{"compound": "Ti3InN", "space_group": "Pm-3m, no. 221", "system": "uniaxial strain ε = +3% along [001]", "method": "PBEsol", "E(ε) − E(0) [meV atom⁻¹]": 0.717, "uniaxial stress (tension positive) [GPa]": 1.959}
{"compound": "PdTl2F6", "space_group": "Fm-3m", "system": "-2.25% uniaxial strain along [110], other dimensions held", "method": "r2SCAN", "E(ε) − E(0) [meV atom⁻¹]": 0.976, "uniaxial stress (tension positive) [GPa]": -0.832}
{"compound": "A15 Cr3Ge", "system": "-1% (001) biaxial strain", "method": "PET-OMAD-S (machine-learned potential)", "E(ε) − E(0) [meV atom⁻¹]": 3.746, "avg. in-plane stress (+ = tension) [GPa]": -5.218}
{"compound": "wurtzite aluminum phosphide", "space_group": "P6_3mc, no. 186", "system": "+0.8% (0001) biaxial strain", "method": "GFN1-xTB (tight binding)", "E(ε) − E(0) [meV atom⁻¹]": 1.318, "avg. in-plane stress (+ = tension) [GPa]": 1.182}
{"compound": "ordered K0.25Rb0.75AgSe", "space_group": "I4mm, no. 107", "system": "shear strain of +3.6% between the [001] and [110] directions", "method": "PBEsol", "E(ε) − E(0) [meV atom⁻¹]": 1.138, "stress in shear [GPa]": 0.380}
{"compound": "InGa2AlSb2As2", "space_group": "Cm", "system": "-2% uniaxial strain along [001]", "method": "r2SCAN", "E(ε) − E(0) [meV atom⁻¹]": 3.170, "uniaxial stress (tension positive) [GPa]": -1.855}
{"compound": "ordered Mg0.5Cd0.5S0.25Te0.75", "space_group": "Cm, no. 8", "system": "-3.6% biaxial strain in (001), no Poisson relaxation", "method": "BEEF-vdW", "E(ε) − E(0) [meV atom⁻¹]": 24.75, "avg. in-plane stress (+ = tension) [GPa]": -3.458}
{"compound": "K4SeSO6", "space_group": "P3m1", "system": "-3% biaxial strain in the (0001) plane", "method": "r2SCAN", "E(ε) − E(0) [meV atom⁻¹]": 6.723, "avg. in-plane stress (+ = tension) [GPa]": -1.966}
{"compound": "Al2Ga2SbAs3", "space_group": "Pmm2", "system": "+1.5% biaxial strain in the (001) plane", "method": "PBEsol", "E(ε) − E(0) [meV atom⁻¹]": 3.349, "avg. in-plane stress (+ = tension) [GPa]": 1.452}
{"compound": "HgBe3S2Se2", "space_group": "Pmm2, no. 25", "system": "-1.6% (001) biaxial strain", "method": "LDA", "E(ε) − E(0) [meV atom⁻¹]": 3.497, "avg. in-plane stress (+ = tension) [GPa]": -1.984}
{"compound": "Ti3C2Ge MAX phase", "system": "+1.6% (0001) biaxial strain", "method": "SevenNet-l3i5 (machine-learned potential)", "E(ε) − E(0) [meV atom⁻¹]": 6.862, "avg. in-plane stress (+ = tension) [GPa]": 5.350}
{"compound": "MgCN2", "space_group": "R-3m", "system": "+1% uniaxial strain along [0001]", "method": "PET-MAD-S 1.6 (machine-learned potential)", "E(ε) − E(0) [meV atom⁻¹]": 1.073, "uniaxial stress (tension positive) [GPa]": 3.263}
{"compound": "wurtzite beryllium selenide", "space_group": "P6_3mc, no. 186", "system": "-1.5% (11-20) biaxial strain", "method": "r2SCAN", "E(ε) − E(0) [meV atom⁻¹]": 4.637, "avg. in-plane stress (+ = tension) [GPa]": -2.847}
{"compound": "Ni7Al", "space_group": "I4/mmm, no. 139", "system": "-1.5% (100) biaxial strain", "method": "EAM (force field)", "E(ε) − E(0) [meV atom⁻¹]": 2.656, "avg. in-plane stress (+ = tension) [GPa]": -2.582}
{"compound": "Te2Se", "space_group": "R3m, no. 160", "system": "+1.2% (0001) biaxial strain", "method": "rev-vdW-DF2", "E(ε) − E(0) [meV atom⁻¹]": 1.785, "avg. in-plane stress (+ = tension) [GPa]": 0.787}
{"compound": "AlBAs2", "space_group": "R3m", "system": "-2% biaxial strain in the (0001) plane", "method": "TPSS", "E(ε) − E(0) [meV atom⁻¹]": 8.961, "avg. in-plane stress (+ = tension) [GPa]": -3.979}